Simulation summary

Q: What does LAK with a full core hole on r2SCAN geometries give for a hydroxyl's O at interstitial H (charge +1) in InGaZnO4 (amorphous, quench rate = 3 K/ps) (remark: such values missed their lab check; a learned potential made the glass; some sites include a lasting rearrangement of the glass)?
A: The onset of the O K-edge absorption (where the cross-section reaches 0.25 Mb, with 1 eV broadening, calibrated to ZnO's measured peak, mean over the 4 sites where it's bonded to 1 In and 1 Ga) is 533.49 eV, the onset of the O K-edge absorption (where the cross-section reaches 0.25 Mb, with 1 eV broadening, calibrated to ZnO's measured peak, mean over the 3 sites where it's bonded to 1 In, 1 Ga and 1 Zn) is 533.52 eV, the onset of the O K-edge absorption (where the cross-section reaches 0.25 Mb, with 1 eV broadening, calibrated to ZnO's measured peak, mean over the 3 sites where it's bonded to 1 In and 1 Zn) is 533.30 eV, the onset of the O K-edge absorption (where the cross-section reaches 0.25 Mb, with 1 eV broadening, calibrated to ZnO's measured peak, mean over the 4 sites where it's bonded to 1 In and 2 Zn) is 533.78 eV, the centroid of the O K-edge absorption (over 528 to 548 eV, with 1 eV broadening, calibrated to ZnO's measured peak, mean over 33 sites) is 539.41 eV and the centroid of the O K-edge absorption (over 528 to 548 eV, with 1 eV broadening, calibrated to ZnO's measured peak, lowest of 33 sites) is 538.89 eV.

Q: What does LAK with a full core hole on r2SCAN geometries give for an O atom (neighbours Zn at 1.89 Å (which has 4 O), In at 2.07 Å (5 O), In at 2.14 Å (5 O), In at 2.34 Å (4 O); 2.79 Å from the defect) at an O vacancy (charge 0; the missing O was bonded to 3 In; nearest metals In at 1.5 Å, In at 1.9 Å, In at 2.7 Å, In at 2.8 Å and Zn at 2.9 Å) in amorphous indium zinc oxide with an atomic In:Zn ratio of 5:1 (1 eV broadening, energies calibrated against the measured ZnO peak) (remark: such values missed their lab check; a learned potential made the glass)?
A: The onset of the O K-edge absorption (where the cross-section reaches 0.25 Mb) is 531.36 eV, the centroid of the O K-edge absorption (over 528 to 548 eV) is 538.56 eV, the peak energy of the O K-edge absorption (1st of 2 peaks) is 534.8 eV and the peak energy of the O K-edge absorption (2nd of 2 peaks) is 538.1 eV.

Task: estimate the r2SCAN with a full core hole result for an O atom (neighbours Zn at 1.89 Å (which has 4 O), Zn at 1.90 Å (4 O), Zn at 1.91 Å (4 O)) in amorphous Ga-Zn oxide (Ga:Zn = 1:1) (defect-free, quenched sample 3, 1 eV broadening, energy scale calibrated to ZnO's measured peak) (remark: such values missed their lab check; a learned potential made the glass).
Answer: onset of the O K-edge absorption (where the cross-section reaches 0.25 Mb) 531.81 eV, centroid of the O K-edge absorption (over 528 to 548 eV) 538.53 eV, peak energy of the O K-edge absorption (1st of 4 peaks) 533.5 eV, peak energy of the O K-edge absorption (2nd of 4 peaks) 535.1 eV, peak energy of the O K-edge absorption (3rd of 4 peaks) 540.2 eV and peak energy of the O K-edge absorption (4th of 4 peaks) 545.9 eV

Task: estimate the r2SCAN with half a core hole result for an O atom (neighbours In at 2.09 Å (which has 5 O), In at 2.22 Å (6 O), In at 2.29 Å (6 O), In at 2.31 Å (6 O)) in amorphous indium zinc oxide with an atomic In:Zn ratio of 1:2 (sample 6, generated by quenching, no defect introduced, smeared by 1 eV, energy axis anchored to the peak position measured for ZnO) (remark: such values missed their lab check; a learned potential made the glass).
Answer: onset of the O K-edge absorption (where the cross-section reaches 0.25 Mb) 531.08 eV, centroid of the O K-edge absorption (over 528 to 548 eV) 538.14 eV, peak energy of the O K-edge absorption (1st of 2 peaks) 533.5 eV and peak energy of the O K-edge absorption (2nd of 2 peaks) 538.5 eV